At the DFT-LDA level, Al4NPAs2 (Pmm2) shows an electronic DOS in a window of about ±0.4 eV centered on the Fermi energy of 0.047 states/eV per atom.
According to r2SCAN meta-GGA, the point defect Ga_Sn in PdAu2Sn3 (R-3c) (16.7% Ga doping) has an electronic DOS in a window of about ±0.4 eV centered on the Fermi energy of 0.347 states/eV per atom.
According to r²SCAN+rVV10, Ti5MnIr6 (Immm) has an electronic DOS in a window of about ±0.4 eV centered on the Fermi energy of 0.582 states/eV per atom, a spin polarization P close to the Fermi level of -15.03 % and a maximum site-projected spin moment of 3.825 Bohr magnetons.
According to DFT-LDA, the point defect P_S (site 2 of 6) in Mo3SnS6Se2 (P3m1) (1 in every 18 substituted) has an electronic DOS in a window of about ±0.4 eV centered on the Fermi energy of 0.141 states/eV per atom.
At the DFT (PBEsol) level, PbSnTe2 (Pmma) shows an electronic DOS in a window of about ±0.4 eV centered on the Fermi energy of 0.199 states/eV per atom.
At the HSE06 hybrid DFT level, Co2AlSi2 (P-3m1) shows an electronic DOS in a window of about ±0.4 eV centered on the Fermi energy of 0.238 states/eV per atom.
According to HSE06 hybrid DFT, the point defect Sb_Si (site 5 of 7) in ordered Ge0.0625Si0.9375 (R3) (1 in every 30 substituted) has an electronic DOS in a window of about ±0.4 eV centered on the Fermi energy of 0.162 states/eV per atom.
At the DFT (PBEsol) level, Ti substituting for In in rock-salt InAs (Fm-3m) (1 in 16) (remark: doubtful) shows an electronic DOS in a window of about ±0.4 eV centered on the Fermi energy of 0.480 states/eV per atom.
At the r2SCAN meta-GGA level, bismuth at the aluminum position (site 1 of 2) in D022 tantalum trialuminide (substituted fraction x = 1/27) shows an electronic DOS in a window of about ±0.4 eV centered on the Fermi energy of 0.236 states/eV per atom.
According to HSE06 hybrid DFT, Sr3Ga8 (C2/m) has an electronic DOS in a window of about ±0.4 eV centered on the Fermi energy of 0.298 states/eV per atom.
At the r2SCAN meta-GGA level, a nanosheet of SnAsTe3 shows an electronic DOS in a window of about ±0.4 eV centered on the Fermi energy of 0.410 states/eV per atom.
At the OFR2 level, the point defect Ag_Ge in beta-MoGe2 (1 in every 18 substituted) shows an electronic DOS in a window of about ±0.4 eV centered on the Fermi energy of 0.378 states/eV per atom.
According to rVV10, V2Sn2S5Se3 (Cm) has an electronic DOS in a window of about ±0.4 eV centered on the Fermi energy of 0.513 states/eV per atom, a spin polarization P close to the Fermi level of 16.17 % and a maximum site-projected spin moment of 1.083 Bohr magnetons.
At the PBEsol+SOC level, Co substituting for Si in Pd3Ni3GeSi2 (P31m) (1 in 6) shows an electronic DOS in a window of about ±0.4 eV centered on the Fermi energy of 0.475 states/eV per atom, a total spin moment ms of the cell of 3.14 Bohr magnetons, a maximum site-projected spin moment of 1.977 Bohr magnetons and a maximum absolute local orbital moment of 0.105 Bohr magnetons.
According to DFT-LDA, the point defect C_S in Hf2S (P63/mmc) (1 in every 8 substituted) has an electronic DOS in a window of about ±0.4 eV centered on the Fermi energy of 0.431 states/eV per atom.
At the r2SCAN meta-GGA level, the point defect Ge_i^× in SnGe8C (Cm) (30-atom simulation cell) shows an electronic DOS in a window of about ±0.4 eV centered on the Fermi energy of 0.179 states/eV per atom.
According to OFR2, Au2Sn3 (P63/mmc) (remark: doubtful) has an electronic DOS in a window of about ±0.4 eV centered on the Fermi energy of 0.397 states/eV per atom.
At the r2SCAN meta-GGA level, FePd4CoPt3 (Cm) shows an electronic DOS in a window of about ±0.4 eV centered on the Fermi energy of 0.800 states/eV per atom, a spin polarization P close to the Fermi level of -33.45 % and a maximum site-projected spin moment of 3.417 Bohr magnetons.
According to r²SCAN+D3(BJ)-ATM, a neutral N interstitial in Ta4CN (C2/m) (36-atom cell) has an electronic DOS in a window of about ±0.4 eV centered on the Fermi energy of 0.345 states/eV per atom.
According to rev-vdW-DF2, a neutral Ga vacancy in Zr4IrGa (I422) (24-atom cell) has an electronic DOS in a window of about ±0.4 eV centered on the Fermi energy of 1.128 states/eV per atom.
According to mBEEF, the point defect Y_Rh in A15 Cr3Rh (12.5% Y doping) has an electronic DOS in a window of about ±0.4 eV centered on the Fermi energy of 1.192 states/eV per atom.
At the r2SCAN meta-GGA level, the point defect Ge_Sn in RuSn2 (I4/mcm) (25% Ge doping) shows an electronic DOS in a window of about ±0.4 eV centered on the Fermi energy of 0.596 states/eV per atom.
According to r²SCAN+SOC, the point defect Te_Se in Zr5Pb3Se (P63/mcm) (1 in every 4 substituted) has an electronic DOS in a window of about ±0.4 eV centered on the Fermi energy of 0.469 states/eV per atom.
At the r²SCAN+SOC level, the point defect Va_K^× (16-fold site) in K8Na3Tl13 (R-3m) (24-atom simulation cell) (remark: doubtful: the average over energy may be far from the value at the Fermi level itself, and can even change the other way) shows an electronic DOS in a window of about ±0.4 eV centered on the Fermi energy of 0.356 states/eV per atom.